Simulation summary

amorphous SiO$_2$ surface bearing 4.1 OH groups per nm², reaction Mo(CO)6 → Mo(CO)5* + CO at a full inhibitor layer of methanesulfonic acid (bound by MeSO3H + OH* → CH3SO3* + H2O; 3.4 per nm²), less one molecule per cell,, 10 Pa gas pressure, 1.45 nm² cell by transition-state theory on r2SCAN+rVV10 (remark: not checked against measurements; one patch of a glass that a learned potential made; the slab has a lower form; with estimated vibrations) => base-10 logarithm of the product desorption rate constant in s⁻¹ at 250 °C 12.1, log10 of the reactive sticking coefficient at 250 °C -10.4
Cl-covered Pt(111) at a coverage of 5.0 Cl atoms/nm², starting from the clean surface, removal of one surface atom as PtCl2(g), lateral cell area of 0.80 nm² by rev-vdW-DF2//r2SCAN+rVV10 (remark: not checked against measurements; an upper bound) => energy required for removal at the least strongly held site found, any ligands being taken from the surface 4.21 eV
gaseous AlF(OH), name: fluoro(hydroxo)aluminium by ωB97M-V//ωB97X-D3(BJ) => Al 3s weight in the hole orbital created by vertical ionization 57 %, Al 3p weight in the hole orbital created by vertical ionization 17 %, O 2p weight in the hole orbital created by vertical ionization 11 %, F 2p weight in the hole orbital created by vertical ionization 6 %, ionized-orbital character not attributable to occupied free-atom shells (vertical ionization) 7 %, RMS radius of the vertically ionized orbital 1.6 angstrom
reaction in water with H$_2$O and Si(OH)$_3$(OSiF$_2$(OH)) as reactants and SiF$_2$(OH)$_2$ and Si(OH)$_4$ as products, un-ionized molecules at 1 M in pure water, without explicit solvation by DLPNO-CCSD(T)/CBS//B3LYP-D4 plus ωB97M-V/SMD solvation (remark: checked against only a few measurements) => ΔG at 25 °C -0.2 kJ/mol
ScPdGa (Pnma), r²SCAN geometry, b < a < c setting by hybrid DFT (HSE06) => average Fermi velocity 6.91 ×10⁵ m/s
amorphous InZnO_x (In/Zn = 1/1), Zn atom (bonded to 4 O; 2.91 Å from the defect) at interstitial H (charge -1; as a hydroxyl; nearest metals In at 2.6 Å, In at 2.7 Å, In at 2.7 Å, Zn at 2.9 Å and Zn at 3.1 Å) by LAK on r2SCAN geometries (remark: such values missed their lab check; a learned potential made the glass; metals trap two of the electrons, and in HSE06 such forms are almost never as stable as charge +1; includes a lasting rearrangement of the glass) => ⁶⁷Zn NQCC (C_Q) 12.8 MHz
MoSi$_2$ (C11b), (104)[010] symmetric tilt grain boundary by RPBE (remark: not checked against measurements) => excess energy of the grain boundary per unit area 1.597 J/m^2
an extra Cu atom in porous organosilicate glass (SiCOH) with two methyl groups to three Si, charge +1, Fermi level at mid-gap, mean over cells' lowest sites by DD-PBE0 on r2SCAN geometries (remark: not checked against measurements; the glass is a bond-switching model) => dissolution energy with respect to a free Cu atom -1.98 eV
F-terminated Si(100)-(2×1) (one F per dimer atom), etch step (*Ge)2(*GeF)SiF + HF(g) → (*Ge)(*GeF)SiF2 + *GeH (HF breaking the Si-Ge back bond; Ge in place of three of the site's Si neighbours), periodic slab with a lateral area of 1.18 nm² by HSE06-D3(BJ)//r2SCAN+rVV10 (remark: r2SCAN+rVV10 missed its lab check on barriers) => E$_a$ (from the adsorbed state) 1.58 eV, barrier height relative to the separated reactants 1.27 eV, energy barrier for the reverse reaction 1.73 eV
Ta atom inserted into amorphous Ti$_{47}$N$_{33}$O$_{20}$, largest-void insertion with ionic relaxation, mean of the per-site values by DFT (r2SCAN) (remark: not checked against measurements; a learned potential made the glass) => dissolution energy relative to bulk Ta 0.79 eV
polar orthorhombic (Pca21) ZrO2 with Ca on 3.12% of the cation sites and compensating vacancies on 1.56% of the O sites, stress-free, one quasi-random Zr31CaO63 cell, single domain, axis 1 the long one and 3 along the polarization as counted from fluorite by hybrid DFT (HSE06) (remark: not checked against measurements) => stiffness matrix element C11 339 GPa, stiffness matrix element C22 389 GPa, stiffness matrix element C33 389 GPa, stiffness matrix element C23 129 GPa, stiffness matrix element C13 102 GPa, stiffness matrix element C12 133 GPa
Ge(100)-(2×1):H,OH in which every dimer carries one OH and one H and every OH sits on the same side of the row, etch step (*Ge)2(*GeH)Ge(OH) + HF(g) + H2O(g) → (*Ge)2(*GeH)GeF + H2O(g) + H2O(g) (HF replacing OH, with H2O as the proton's relay), at a site where one Ge atom starts bonded to O at 1.80, Ge at 2.44, Ge at 2.45, Ge at 2.51 Å, 1.28 nm² cell by ωB97M-V//r2SCAN+rVV10 (remark: r2SCAN+rVV10 missed its lab check on barriers) => E$_a$ from the adsorbed state 0.59 eV, TS energy relative to separated reactants -0.73 eV, E$_a$,rev (from the adsorbed products) 0.45 eV, overall activation barrier including product desorption (maximum energy increase from any state to a subsequent one) 1.05 eV
amorphous InGaZnO$_4$ surface bearing 6.9 OH groups per nm², reaction [C6H6N]* + HfCl4 → Cl* + [C6H6N]HfCl3 at a full inhibitor layer of aniline (bound by aniline + OH* → C6H6N* + H2O; 4.3 per nm²), less one molecule per cell,, lateral cell area: 1.16 nm² by optB88-vdW//r2SCAN+rVV10 (remark: not checked against measurements; from a constrained structure, not a true saddle; one patch of a glass that a learned potential made; the slab has a lower form) => TS energy relative to separated reactants -0.38 eV, activation barrier relative to the adsorbed state 0.94 eV
perovskite compound LaAlO$_3$, Imma phase under -2% (110) epitaxial strain by r2SCAN+rVV10 (remark: not checked against measurements) => mean distance between lanthanum and its coordinating neighbours 2.624 angstrom, minimum bond length around La 2.512 angstrom, effective coordination number (ECoN) of La 11.4, maximum La displacement from the ideal position 0.01 angstrom, mean distance between aluminum and its coordinating neighbours 1.879 angstrom, minimum bond length around Al 1.862 angstrom
gas-phase dissociative electron attachment e⁻ + Ti(OEt)3 → Ti(OEt)2 + OEt⁻ by ωB97M-V//ωB97X-D3(BJ) (remark: not checked against measurements) => 0 K thermochemical threshold energy 2.99 eV
gas-phase protolysis CuCl + HN(CH3)2 → Cu(N(CH3)2) + HCl by r2SCAN-D4//ωB97X-D3(BJ) (remark: the same calculation in ωB97M-V missed its lab check on transition metals' reaction enthalpies) => molar reaction enthalpy Δ$_r$H at T = 298 K 128.5 kJ/mol
surface reaction Mo(NH$_2$)F$_6$(ads) + H(ads) → Mo(NH$_2$)F$_5$(ads) + HF(ads) on Mo/N-terminated β-Mo$_2$N(001) by harmonic transition-state theory on r2SCAN+rVV10//rev-vdW-DF2 (remark: the same calculation in rev-vdW-DF2 missed its lab check on barriers; may include the slab's own magnetism; only an estimate, as no saddle converged) => log10 of the forward rate coefficient in s⁻¹ per surface site at 200 °C, for unit coverages of the reactants -6.9, log10 of the forward rate coefficient in s⁻¹ per surface site at 300 °C, for unit coverages of the reactants -3.4, log10 of the forward rate coefficient in s⁻¹ per surface site at 400 °C, for unit coverages of the reactants -1.0, base-10 logarithm of the per-site reverse rate constant in s⁻¹ at 300 °C and unit coverages -0.1
Pca2₁ HfO$_2$ with 3.12% Be on cation sites, compensated by vacancies on 1.56% of O sites, zero external stress, one Hf$_{31}$BeO$_{63}$ SQS supercell, one domain, index 1 for the long axis and 3 for the polar axis, pointing along P relative to fluorite by r2SCAN+rVV10 (remark: not checked against measurements) => stiffness matrix element C11 378 GPa, stiffness matrix element C22 391 GPa, stiffness matrix element C33 377 GPa, stiffness matrix element C23 124 GPa, stiffness matrix element C13 113 GPa, stiffness matrix element C12 148 GPa
gas-phase protolysis WH2Cp2 + HCOOH → WH2(HCOO)Cp + CpH by ωB97X-D3(BJ) => singlet TS entropy relative to isolated reactants (T = 298 K, p = 1 bar) -166.5 J/(mol K), zero-point energy correction to the activation enthalpy from separated reactants (singlet pathway) 1.7 kJ/mol
alpha-AlF3 (R-3c), C on Al's site by DD-RSH-CAM (remark: a charge may not be stable; the host's gap may be too wide; this method missed its lab check) => (0/+) CTL above the VBM 9.73 eV, (0/+) CTL below the CBM 5.79 eV, (-/0) CTL above the VBM 9.83 eV, (-/0) CTL below the CBM 5.69 eV
Se vacancy near the interface of amorphous HfO2 on monolayer WSe2, 1.6 Å into the monolayer WSe2 from interface 2, at a site bonded to 3 W, Fermi level at the VBM of monolayer WSe2, against trigonal Se by HSE06+D3(BJ) (remark: one site in one model; not checked against measurements) => formation energy of the 0 charge state 3.58 eV, formation energy of the -1 charge state 4.79 eV, formation energy of the -2 charge state 6.52 eV
1,3-dimethylimidazol-2-ylidene adsorbed on bare α-MoO3(010), undissociated, 0.77 molecules/nm² by r2SCAN+rVV10 => shortest C_ads–O_surf bond distance 1.27 angstrom, largest C-N bond length change, adsorbed minus free molecule -0.014 angstrom
the reaction CCN* → C2* + N* on Al-terminated Al3Ti(110) by harmonic transition-state theory on r2SCAN+rVV10//rev-vdW-DF2 (remark: the same calculation in rev-vdW-DF2 missed its lab check on barriers) => base-10 logarithm of the forward reaction rate constant in s⁻¹ at 200 °C -5.2, base-10 logarithm of the forward reaction rate constant in s⁻¹ at 300 °C -2.0, base-10 logarithm of the forward reaction rate constant in s⁻¹ at 400 °C 0.3, base-10 logarithm of the per-site reverse rate constant in s⁻¹ at 300 °C and unit coverages 0.2
O-covered NiAl(110) at a coverage of 1.1 O atoms/nm², starting from the clean surface, removal of one surface atom as AlO(g), lateral cell area of 0.92 nm² by rev-vdW-DF2//r2SCAN+rVV10 (remark: not checked against measurements; an upper bound) => energy required for removal at the least strongly held site found, any ligands being taken from the surface 6.20 eV